Computed values

Q: What does r2SCAN give for Sr2ZnSbO6 (space group R-3)?
A: The position of the reflectivity dip is 540 nm and the reflectivity at the dip is 2 %.

Task: estimate the r2SCAN result for CrFeAs (space group F-43m).
Answer: position of the reflectivity dip 530 nm and reflectivity at the dip 40 %

Q: What does r2SCAN give for La6RhIr2Pd (space group R3)?
A: The position of the reflectivity dip is 610 nm and the reflectivity at the dip is 43 %.

Q: What does r2SCAN give for Sr2Sc2Ge2O (space group I4/mmm)?
A: The position of the reflectivity dip is 580 nm and the reflectivity at the dip is 35 %.

Task: estimate the r2SCAN result for CaSc5Pd6 (space group Cmmm).
Answer: position of the reflectivity dip 400 nm and reflectivity at the dip 23 %

Q: What does r2SCAN+rVV10 give for La2RhAgBi4 (space group P-4m2)?
A: The position of the reflectivity dip is 480 nm and the reflectivity at the dip is 42 %.

Task: estimate the r2SCAN result for SrSc2Ga4 (space group Immm).
Answer: position of the reflectivity dip 520 nm and reflectivity at the dip 40 %

Task: estimate the r2SCAN result for MgCuGa5 (space group P4/mmm).
Answer: position of the reflectivity dip 570 nm and reflectivity at the dip 77 %